Calculated properties

When Ba₃Bi₅O₁₂ (Ia3̄d, #230) is calculated with DFT-r2SCAN, the enthalpy of formation is -1.7 eV atom⁻¹.

When HfCrB₄ (Cmmm, #65) is calculated with DFT-r2SCAN, the enthalpy of formation is -0.7 eV atom⁻¹.

We ran r2SCAN+rVV10 on In11S16 (P-4m2) and found that its enthalpy of formation is -0.8 eV atom⁻¹.

When zincblende CoO is calculated with DFT-r2SCAN, the enthalpy of formation is -1.1 eV atom⁻¹. In experiments on CoO (cubic, Fm-3m), the formation enthalpy is -237.9 kJ/mol, or -1.233 eV/atom (298.15 K).

When BaPt₂Sn₂ (P2₁/m, #11) is calculated with DFT-r2SCAN, the enthalpy of formation is -0.9 eV atom⁻¹.

We ran r2SCAN+U on BaV₄O₉ (P4/n, #85) and found that its enthalpy of formation is -2.6 eV atom⁻¹.

We ran r2SCAN+rVV10 on Cu₃HgTe₂ (C2/m, #12) and found that its enthalpy of formation is 0.0 eV atom⁻¹.

When MgCd₂O₃ (Cmc2₁, #36) is calculated with DFT-r2SCAN, the enthalpy of formation is -1.7 eV atom⁻¹.

When CaZn (Cmcm, #63) is calculated with DFT-r2SCAN, the enthalpy of formation is -0.3 eV atom⁻¹.

When SmPd₂Ga₂ (I4/mmm, #139) is calculated with DFT-r2SCAN, the enthalpy of formation is -0.8 eV atom⁻¹.

When InGa₇N₈ (Cm, #8) is calculated with r2SCAN+rVV10, the enthalpy of formation is -0.6 eV atom⁻¹.

When RaSrTi₂O₆ (I4mm, #107) is calculated with DFT-HSE06, the enthalpy of formation is -3.2 eV atom⁻¹.